compound & symmetry & case & functional & remark & result \\
\hline
CdZrBi & P4/nmm & - & BEEF-vdW & - & near-Fermi-level density of states (DOS, window half-width ≈ 0.4 eV) 0.537 states/eV per atom \\
Sc4GeTe4 & C2/m & iodine-for-tellurium substitution (4-fold site), 1 in 24 & SG4 & - & near-Fermi-level density of states (DOS, window half-width ≈ 0.4 eV) 0.201 states/eV per atom \\
Ba2YPd3Sb4 & C222 & Sn substituting for Sb (site 2 of 3), 1 in 12 & r2SCAN+SOC & - & near-Fermi-level density of states (DOS, window half-width ≈ 0.4 eV) 0.368 states/eV per atom \\
MnCo2Al & Fm-3m & zirconium-for-cobalt substitution, 1 in 16 & PBEsol & doubtful: two programs disagree under PBEsol & near-Fermi-level density of states (DOS, window half-width ≈ 0.4 eV) 0.669 states/eV per atom \\
W2Mo5 & I4/mmm & neutral Mo vacancy (next to 8 W), 35-atom cell & r2SCAN+SOC & - & near-Fermi-level density of states (DOS, window half-width ≈ 0.4 eV) 0.549 states/eV per atom \\
Pd9NiSn2 & P4/mmm & - & AM05 & not the ground state; doubtful & near-Fermi-level density of states (DOS, window half-width ≈ 0.4 eV) 1.052 states/eV per atom \\
SrPt3Ga2 & P6/mmm & - & r2SCAN+SOC & doubtful & near-Fermi-level density of states (DOS, window half-width ≈ 0.4 eV) 0.244 states/eV per atom \\
Hf6FeGe2 & P31m & neutral iron antisite on the germanium site, 27-atom cell & r2SCAN+rVV10 & - & near-Fermi-level density of states (DOS, window half-width ≈ 0.4 eV) 0.921 states/eV per atom \\
B2 VRu & Pm-3m & antimony-for-ruthenium substitution, 1 in 16 & SOGGA11 & - & near-Fermi-level density of states (DOS, window half-width ≈ 0.4 eV) 1.420 states/eV per atom \\
CaPt3P & Pm & neutral platinum vacancy (9-fold site), 30-atom cell & mTASK & - & near-Fermi-level density of states (DOS, window half-width ≈ 0.4 eV) 0.391 states/eV per atom \\
SnSi5 & P3m1 & neutral silicon antisite on the tin site (site 2 of 2), 36-atom cell & LDA & - & near-Fermi-level density of states (DOS, window half-width ≈ 0.4 eV) 0.098 states/eV per atom \\
CrMnAs & P4/nmm & iron-for-manganese substitution, 1 in 8 & PBEsol & - & near-Fermi-level density of states (DOS, window half-width ≈ 0.4 eV) 0.942 states/eV per atom; spin polarisation near the Fermi level -2.54 %; M_tot per cell 0.120 Bohr magnetons; maximum site-projected spin moment 2.685 Bohr magnetons \\
MgCuSi & P31m & - & PBEsol & - & near-Fermi-level density of states (DOS, window half-width ≈ 0.4 eV) 0.381 states/eV per atom \\
C15 TiCo2 & - & beryllium-for-cobalt substitution, 1 in 16 & r2SCAN+rVV10 & - & near-Fermi-level density of states (DOS, window half-width ≈ 0.4 eV) 1.278 states/eV per atom \\
PdAg2 & Pnma & - & PBEsol & - & near-Fermi-level density of states (DOS, window half-width ≈ 0.4 eV) 0.361 states/eV per atom \\
Ru2FeAl & R-3m & iridium-for-ruthenium substitution, 1 in 16 & MS-B86bl & - & near-Fermi-level density of states (DOS, window half-width ≈ 0.4 eV) 0.586 states/eV per atom; spin polarisation near the Fermi level -1.21 %; M_tot per cell 0.110 Bohr magnetons; maximum site-projected spin moment 2.893 Bohr magnetons \\
V3Ga2N & P4_132 & carbon-for-nitrogen substitution, 25% C & LDA & - & near-Fermi-level density of states (DOS, window half-width ≈ 0.4 eV) 0.634 states/eV per atom \\
Rh4PtAl5 & P4/mmm & neutral aluminum vacancy (site 3 of 3), 40-atom cell & PBEsol & - & near-Fermi-level density of states (DOS, window half-width ≈ 0.4 eV) 0.294 states/eV per atom \\
Ta2Se & P4/nmm & germanium-for-tantalum substitution (13-fold site), 6.25% Ge & r2SCAN & - & near-Fermi-level density of states (DOS, window half-width ≈ 0.4 eV) 0.459 states/eV per atom \\
PtCuAl2 & Fm-3m & - & r2SCAN & - & near-Fermi-level density of states (DOS, window half-width ≈ 0.4 eV) 0.202 states/eV per atom \\
CaF2-type PtAl2 & - & mercury-for-aluminum substitution, 1 in 16 & LAK & - & near-Fermi-level density of states (DOS, window half-width ≈ 0.4 eV) 0.361 states/eV per atom \\
TaIr & Pmma & - & MS1 & - & near-Fermi-level density of states (DOS, window half-width ≈ 0.4 eV) 0.750 states/eV per atom \\
La2Pd4AuSb3 & C222 & bismuth-for-antimony substitution (4-fold site), 1 in 9 & r2SCAN & - & near-Fermi-level density of states (DOS, window half-width ≈ 0.4 eV) 0.425 states/eV per atom \\
UAuCu4 & F-43m & - & r2SCAN & not the ground state & near-Fermi-level density of states (DOS, window half-width ≈ 0.4 eV) 0.947 states/eV per atom; spin polarisation near the Fermi level 50.27 %; maximum site-projected spin moment 2.057 Bohr magnetons \\